Computed values

TiO2:In,W (rutile, 2 In_Ti + 1 W_Ti in 16 f.u.), lowest-energy arrangement identified, zero stress, space group P1, ideal rutile cell setting with a ≤ b | PBEsol (remark: not checked against measurements; the rutile cell can't hold a distortion that may lower it; the cell is polar, so this may be a frozen ferroelectric's response; undoped rutile TiO2 comes out much too soft; includes local shifts around the defects) | polarization P from ionic displacements and formal charges: 10.1 μC cm⁻²
SiCl3 adsorbed on Si-terminated IrSi(011) (axes b < a < c) precovered with 10.2 P per nm², 1.57 nm² cell | r2SCAN+rVV10//rev-vdW-DF2 (remark: the same calculation in rev-vdW-DF2 missed its lab check on clean surfaces; the surface itself rearranges; an adsorbed state may be short-lived) | formation energy (gas-phase references: HCl, SiH4, H2): -3.14 eV | change in adsorption energy relative to the clean surface (positive = weaker binding): 1.08 eV
•Si≡O_3 centre near the polar-face 4H-SiC/SiO2 interface, 4.6 Å into the amorphous SiO2 from interface 1, the Si face, (0001), of 4H-SiC against SiO2, total charge 0, reaction: Si-H + H2S → Si-SH + H2 | r2SCAN+rVV10 (remark: one path at one site in one model; an end point may not be fully relaxed; the path dips below its end; the products have a lower arrangement; not checked against measurements) | final-state energy relative to the isolated neutral passivated site and gas-phase H2S: -0.35 eV
4H-SiC, defect pair of a Si vacancy and vanadium substituting for Si, Si(h) and Si(k) sites, total magnetization 1 μ_B (q = -2) and 0 μ_B (q = -3) | HSE06 (remark: the spin is unsure; may be a broken-symmetry spin state; such values missed their lab check) | Franck–Condon relaxation energy in charge state -2 after a vertical transition from charge state -3: 0.36 eV | S_HR in charge state -2, from the geometry of charge state -3: 6.1 | 1D effective phonon energy ħΩ, charge -2, -2/-3 CCD: 51 meV | Franck–Condon relaxation energy in charge state -3 after a vertical transition from charge state -2: 0.37 eV | S_HR in charge state -3, from the geometry of charge state -2: 6.5 | 1D effective phonon energy ħΩ, charge -3, -2/-3 CCD: 49 meV
Cl_Si at the NiSi2(111)/3C-SiC(111) coincidence interface with Si termination on both sides, one solute atom per 1.13 nm², with SiC strained 2.9% and 2.9% to fit a 9:13 surface-cell match at 13.9° rotation | r2SCAN (remark: this method missed its lab check; an idealized interface, with no sites tried inside the SiC; the conductor would break within itself first; includes a transfer of charge that parted faces wouldn't have) | Rice-Wang change in work of separation per solute atom, solute on the SiC fracture surface (negative if embrittling): -3.35 eV | solute effect on work of separation, ΔW_sep per unit area, solute on the SiC cleavage surface: -0.47 J/m2
monoclinic ZrO2 (P2_1/c, #14), Pt substituting for Zr (Pt_Zr), net magnetization 1 μB (q = -3), 0 μB (q = -4), metastable geometry for q = -3 | r2SCAN + one-dimensional multiphonon theory with HSE06 coupling (remark: it has rearranged away from the named sites; one charge is never the lowest (negative U); the host also self-traps holes; other routes probably dominate; such values missed their lab check badly, and real capture can be far faster) | direct multiphonon hole capture cross-section at 300 K, charge state -4: 1.4e-22 cm²
wurtzite AlN (P63mc), B on Al's site next to Zr on Al's site, charge 0, spin 1/2, about C1 symmetry, nucleus: N with 4 Al at 1.90 to 1.92 Å, 3.5 Å from the atom with the most spin | HSE06 | principal component of A(¹⁴N) with the smallest absolute value: 6.20 MHz | ¹⁴N HFC principal value A_ii (second largest in magnitude): 6.24 MHz | principal ¹⁴N hyperfine coupling constant of largest magnitude: 7.65 MHz | core spin-polarisation contribution to the ¹⁴N Fermi contact term: -0.24 MHz
a shorted capacitor of polar (Pca21) HfO2 (001) between W(110) electrodes, 8 cation planes thick, bcc W strained to fit the film, abrupt single-domain model, polarization counted from cubic fluorite, with 1 O added for each outermost cation at its top interface, at the bottom electrode | PBEsol on r2SCAN+rVV10 geometries (remark: the same calculation in r2SCAN+rVV10 missed its lab check; includes any change in the interface's bonding) | change in electron Schottky barrier height on polarization reversal (P away from minus toward the electrode): -0.51 eV
first transition state in the aqueous cleavage of the Ti-N bond of Ti(OH)3-NHTi(OH)3 (a cluster model of the oxidised surface of a nitride of Ti) by HF2⁻ with NH4⁺, 3 further explicit waters, etchant at 1 mol/L, its parts already together, a path on which the metal first binds the new group; at this point: Ti-F forms | B3LYP-D4/C-PCM | internuclear distance of the scissile Ti–N bond to the leaving group: 2.117 Å | imaginary-mode frequency ν_i (magnitude): 55 cm-1 | Ti-F distance (forming bond): 2.654 Å | ∠(incoming group···central atom–leaving group): 94 deg
amorphous In-Zn-O with In:Zn = 1:5, O atom (bonded to 4 Zn; 2.83 Å from the defect) at an O vacancy with one H 4.0 Å away (charge -1; as H on metal; the missing O was bonded to 4 Zn; the metals nearest to the vacant site are In at 1.9 Å, Zn at 2.0 Å, Zn at 2.0 Å, Zn at 2.0 Å and In at 3.2 Å) | LAK on r2SCAN geometries (remark: such values missed their lab check; a learned potential made the glass; it may ionize in a larger cell; metals trap two of the electrons, and in HSE06 such forms are almost never as stable as charge +1) | ¹⁷O quadrupolar coupling constant C_Q: 2.24 MHz
IrAl (Pm-3m), Ru migration by the vacancy mechanism, starting from Ru on Al's site and a vacancy of Al, whose lowest pair has Ru moved to Ir's site | r2SCAN | Q_Bader(Ru), lowest-energy state: -1.35 e | magnetic moment of the ruthenium atom in the minimum-energy configuration: 0 μB | defect-induced volume change upon relaxation, lowest-energy state: -4.1 Å3 | shortest Ru-Al distance in the lowest-energy state: 2.53 Å | shortest Ru-Ir distance in the lowest-energy state: 2.57 Å
W (Im-3m, #229), randomly distributed Pt_W substitutional defects, c = 12.0/100 per lattice site | LDA on PBEsol geometries | density of states at the Fermi level: 0.64 states/(eV atom)
first intermediate in the aqueous cleavage of the Si-N bond of Si(NH2)3-N(SiH3)2 (a cluster model of silicon nitride) by H2O2 (keeping its O-O bond), 3 further explicit waters, etchant at 1 mol/L, associative path; at this point: adduct | ωB97M-V/SMD//B3LYP-D4 | Wiberg bond order (WBO) of the silicon–nitrogen bond to the leaving group: 0.62 | q_IAO(central Si): 1.70 e | partial charge on the leaving nitrogen from intrinsic atomic orbital analysis: -1.33 e | Si-O WBO (newly formed bond): 0.51
antipolar orthorhombic (Pbca) HfO2 with Gd on 6.25% of the cation sites and compensating vacancies on 1.56% of the O sites, clamped to the polar phase's (111) plane at -1% biaxial strain, in its own lowest orientation, one quasi-random Hf30Gd2O63 cell | LDA (remark: not checked against measurements) | smallest of the three pseudocubic lattice parameters: 4.978 Å | pseudocubic lattice parameter b_pc, with a_pc ≤ b_pc ≤ c_pc: 5.011 Å | largest pseudocubic lattice parameter: 5.163 Å
(111)-oriented bixbyite In2O3 with a bare surface, surface In atom (bonded to 6 O; 1.0 Å below the adsorbate-free surface's top heavy atom) beside reacted WF6 (split into F5W (on In and O) and F (on In)), adsorbed at an areal density of 0.56/nm² | r2SCAN ΔSCF on r2SCAN+rVV10 geometries (remark: its lab check passed, but had no case like this; other products may be lower) | In 3d5/2 relative binding energy (substrate line set to zero): 0.08 eV | In 3d5/2 core-level shift excluding final-state screening, relative to the same line of the substrate: -0.06 eV | screening component of the substrate-referenced indium 3d5/2 binding-energy shift: 0.14 eV
MgO (Fm-3m, #225), Na-Li pair (Na_Mg–Li_Mg), charge -1, spin 1/2, about Cs symmetry, nucleus: O with 4 Mg at 2.00 to 2.05 Å, 1 Li at 2.11 Å and 1 Na at 2.20 Å, 3.27 Å from the atom with the most spin | HSE06 (remark: HSE06, which gave the structure, may spread the hole too far) | smallest-magnitude principal value of the ¹⁷O hyperfine tensor: 3.01 MHz | principal component of A(¹⁷O) with the second-largest magnitude: 3.04 MHz | ¹⁷O HFC principal value A_ii (greatest in magnitude): -16.9 MHz | core-polarization contribution to the ¹⁷O isotropic hyperfine coupling constant: 5.47 MHz